DFT results

[r²SCAN] YAu3Ga2 [Pnma], (310) surface: surface energy γ = 1.01 J/m^2
[r²SCAN] SrCaSn [Pnma], (001) surface: surface energy γ = 0.67 J/m^2
[r²SCAN] LiSrAs(101) [Pnma]: surface energy γ = 0.75 J/m^2
[r²SCAN] lead scandium antimonate(100) [Imm2]: surface energy γ = 0.94 J/m^2
[r²SCAN] manganese(II) niobate(310) [Pbcn]: surface energy γ = 1.01 J/m^2
[r2SCAN+rVV10] Ca2IrO5(011) [Pnma] (remark: perhaps lowered by a distortion): surface energy γ = 1.15 J/m^2
[r2SCAN+rVV10] dithallium trisulfide(111) [Cmc2_1]: surface energy γ = 0.32 J/m^2
[r²SCAN] Ba2H3Br(10-12) [P-3m1]: surface energy γ = 0.42 J/m^2
[r2SCAN+rVV10] Mg2BiN(100) [Imma]: surface energy γ = 0.80 J/m^2
[r²SCAN] Ta2CoB2(310) [P4/mbm]: surface energy γ = 3.30 J/m^2
[r2SCAN+rVV10] SnI2Br2(102) [C2/c]: surface energy γ = 0.11 J/m^2
[r²SCAN] CaAl2Se2S2 [Ama2], (100) surface (remark: may be polar): surface energy γ = 1.18 J/m^2
[r²SCAN] Sr2OTe(110) [P4/nmm]: surface energy γ = 0.39 J/m^2
[r²SCAN] Sr2CaP4 [Fdd2], (100) surface: surface energy γ = 0.70 J/m^2
[r²SCAN] C14 Laves phase ScTc2(10-11) [P6_3/mmc]: surface energy γ = 2.42 J/m^2
[r²SCAN] cubic boron monoarsenide(211) [F-43m] (remark: may be polar): surface energy γ = 1.91 J/m^2
[r²SCAN] alpha-aluminum(III) oxide(11-23): surface energy γ = 2.16 J/m^2; vs measured: Al2O3 (R-3c): mean surface energy 1 J/m² (from equilibrium with liquid nickel, sessile drop)
[r²SCAN] SrB4S7 [Pmn21], (011) surface (remark: may be polar): surface energy γ = 0.54 J/m^2
[r²SCAN] V3Se4(20-1) [C2/m]: surface energy γ = 0.36 J/m^2
[r²SCAN] SrCoN(100) [P4_2/mmc]: surface energy γ = 1.29 J/m^2
[r²SCAN] SrLaMgRuO6(11-2) [Pc] (remark: may be polar): surface energy γ = 1.52 J/m^2
[r2SCAN+rVV10] antimony monoiodide(40-1) [C2/m]: surface energy γ = 0.16 J/m^2
[r2SCAN+rVV10] Au2I3Br(10-1) [P-1]: surface energy γ = 0.19 J/m^2
[PBEsol] Ti5In4Al(110) [P4/mmm]: surface energy γ = 1.46 J/m^2
[r²SCAN] V2RuB2(100) [P4/mbm]: surface energy γ = 3.25 J/m^2
[r²SCAN] CaPt4Si2(111) [P4_2/mnm]: surface energy γ = 1.45 J/m^2
[r2SCAN+rVV10] Al2SiSe(101) [I-42d] (remark: may be polar): surface energy γ = 1.03 J/m^2
[r2SCAN+rVV10] Ca2CdAs2(40-1) [Cm] (remark: may be polar): surface energy γ = 0.90 J/m^2
[r²SCAN] HfPdAl(120) [Amm2]: surface energy γ = 1.89 J/m^2
[r²SCAN] BeGaPSe(01-18) [R3m]: surface energy γ = 0.73 J/m^2
[r²SCAN] epsilon-tantalum(III) nitride(11-20) [P-62m]: surface energy γ = 2.90 J/m^2
[r²SCAN] Li2SrSiSe4(101) [I-42m]: surface energy γ = 0.51 J/m^2